{"compound": "TaNbN₂", "space_group": "P6̄m2, No. 187", "method": "PET-OMat-S (machine-learned potential)", "elastic modulus C44 [GPa]": 194.0}
{"compound": "Mg₅Au", "space_group": "R32, No. 155", "method": "r²SCAN", "remark": "doubtful", "N(E) within ~0.4 eV of EF [states/eV per atom]": 0.316}
{"compound": "Fe₂CoNi₂", "space_group": "I4/mmm, No. 139", "method": "EAM (force field)", "G_Hill [GPa]": 55.92, "Young's modulus E in the Hill approximation [GPa]": 149.2, "elastic modulus C11 [GPa]": 262.7, "elastic modulus C12 [GPa]": 50.42, "elastic modulus C13 [GPa]": 136.8, "elastic modulus C33 [GPa]": 173.9}
{"compound": "CdBrI", "space_group": "P3m1", "system": "sheet, 1 layer", "method": "PBE+D3", "cleavage energy [J m⁻²]": 0.20}
{"compound": "KCdCl₃", "space_group": "Pnma, No. 62", "system": "(010) surface plane, d_slab = 4.1 Å", "method": "PBE", "surface energy [J m⁻²]": 0.08}
{"compound": "Al6PN2As3", "space_group": "P31m", "method": "PBE", "longitudinal wave velocity of the polycrystalline aggregate [km/s]": 6.735, "polycrystalline transverse sound velocity [km/s]": 3.768, "ΘD (elastic) [K]": 477.2}
{"compound": "ScAlO₃", "space_group": "R32, No. 155", "system": "neutral point defect Sc(Al), relative to the pure elements, supercell of 40 atoms", "method": "LDA", "remark": "doubtful: it includes the strain energy of another functional's geometry", "energy of formation [eV]": -1.58}
{"compound": "In₂AlAs₂Sb", "space_group": "P3m1, No. 156", "system": "(112̄0) surface plane, d_slab = 8.7 Å", "method": "PBEsol", "surface energy [J m⁻²]": 0.55}
{"compound": "CoAgAl₂", "space_group": "P4/mmm, No. 123", "system": "(110) surface plane, d_slab = 8.1 Å", "method": "PET-OMat-S (machine-learned potential)", "surface energy [J m⁻²]": 1.33}
{"compound": "TaW₃Si₈", "space_group": "P4/mmm, No. 123", "system": "neutral point defect Cᵢ, supercell size: 24 atoms", "method": "LAK", "N(E) within ~0.4 eV of EF [states/eV per atom]": 0.230}
{"compound": "Ni₂GeSi", "space_group": "Pmn2₁, No. 31", "system": "(100) surface plane, d_slab = 6.7 Å", "method": "PBE", "work function φ [eV]": 4.41}
{"compound": "WSTe", "space_group": "R3m", "system": "sheet, 2 layers", "method": "PET-MAD-S 1.6+D3(BJ) (machine-learned potential)", "cleavage energy [J m⁻²]": 0.52}
{"compound": "In₄As₃N", "space_group": "Pm3̄m, No. 221", "method": "PBEsol", "formation energy from the elements [eV atom⁻¹]": 0.27}
{"compound": "Si7Ge", "space_group": "P-43m", "method": "PBE", "highest Γ-point phonon frequency of the simulation cell [cm⁻¹]": 490.7, "mixing energy relative to Si and Ge in the Fd3̄m structure [meV atom⁻¹]": 9.648}
{"compound": "CuPt-ordered AlGaAs₂", "system": "neutral point defect Vac(Ga), supercell size: 28 atoms", "method": "r²SCAN", "remark": "doubtful: the moment doesn't fit the electron count, so bands are partly filled on this k-mesh", "total spin moment ms of the cell [μ_B]": 1.15, "highest spin magnetic moment among all atomic sites [μ_B]": 0.213}
{"compound": "BaAsBr", "space_group": "Cc, No. 9", "system": "(010) surface plane, d_slab = 9.8 Å", "method": "TPSS", "remark": "doubtful: the cells may differ in a second way, such as a distortion that only some of them made, so their differences needn't come from the stated change", "computed Eg^dir [eV]": 0.381}
{"compound": "rutile SnO2", "space_group": "P42/mnm", "system": "(110) surface, 13.5 Å film", "method": "r²SCAN", "surface energy [J m⁻²]": 1.33}
{"compound": "SnSSe", "space_group": "C2/m, No. 12", "system": "freestanding sheet, 1-layer", "method": "HSE06", "ionization energy [eV]": 6.67}
{"compound": "Cu₃Se₂", "space_group": "Cm, No. 8", "system": "point defect Zn(Cu) (7-fold site), 1 out of 18", "method": "LAK", "remark": "doubtful: it includes the strain energy of another functional's geometry", "substitution energy [eV]": -0.73}
{"compound": "Ti₃CN₂", "space_group": "P3̄m1, No. 164", "system": "(101̄0) surface plane, d_slab = 5.2 Å", "method": "PBEsol", "surface energy [J m⁻²]": 3.38}
{"compound": "CuAl3", "space_group": "P4/mmm", "system": "Cd substituting for Al (next to 12 Al), 1 in 24", "method": "r²SCAN", "substitution energy [eV]": 0.82}
{"compound": "HfSn₂GeO₈", "space_group": "Cmm2, No. 35", "system": "neutral point defect Hᵢ, supercell size: 24 atoms", "method": "PBE", "maximum atomic displacement in the host lattice [angstrom]": 0.318}
{"compound": "TaTiAl6", "space_group": "P-6m2", "system": "neutral Ti-on-Al antisite (site 1 of 2), 24-atom cell, from the pure elements", "method": "PBEsol", "energy of formation [eV]": -0.34}
{"compound": "GaBSb₂", "space_group": "P3m1, No. 156", "system": "(112̄0) surface plane, d_slab = 7.9 Å", "method": "PBE", "remark": "doubtful: it includes the strain energy of another functional's geometry", "surface energy [J m⁻²]": 0.28}
{"compound": "Pb₄HfNbTi₂O₁₂", "space_group": "Amm2, No. 38", "method": "r²SCAN", "remark": "doubtful", "N(E) within ~0.4 eV of EF [states/eV per atom]": 0.178}
{"compound": "Ti2NCl", "space_group": "P-6m2", "method": "PBE", "remark": "without LO-TO splitting", "highest Γ-point phonon frequency [cm⁻¹]": 443}
{"compound": "rock-salt RbH", "space_group": "Fm3̄m, No. 225", "system": "(110) surface plane, d_slab = 10.5 Å", "method": "r2SCAN+rVV10", "electron affinity χ [eV]": 0.63}
{"compound": "LaNiBN", "space_group": "P4/nmm, No. 129", "system": "(001) surface plane, d_slab = 14.7 Å", "method": "PBEsol", "work function φ [eV]": 2.18}
{"compound": "MoWS₃Se", "space_group": "P3m1, No. 156", "system": "neutral point defect Vac(Mo) (next to 6 S), relative to the pure elements, supercell of 36 atoms", "method": "r2SCAN+rVV10", "remark": "doubtful: it includes the strain energy of another functional's geometry", "energy of formation [eV]": 7.04}
{"compound": "GaScN₂", "space_group": "P4̄m2, No. 115", "system": "neutral point defect Vac(Ga), relative to the pure elements, supercell of 32 atoms", "method": "SevenNet-0 (machine-learned potential)", "energy of formation [eV]": 6.05}
{"compound": "Mg", "space_group": "R3̄m, No. 166", "system": "neutral point defect Vac(Mg) (site 2 of 2), relative to the pure elements, supercell of 27 atoms", "method": "LAK", "remark": "doubtful: it includes the strain energy of another functional's geometry", "energy of formation [eV]": 1.03}
{"compound": "TaW₃", "space_group": "Cmmm, No. 65", "system": "(010) surface plane, d_slab = 9.0 Å", "method": "PBEsol", "N(E) within ~0.2 eV of EF [states/eV per atom]": 0.686}